PBE run on Ga3P2N (Cc), -2.4% uniaxial strain along [010] finished: d_max from P to its first coordination shell = 2.411 Å, avg. transverse strain ε_T = 0.576 %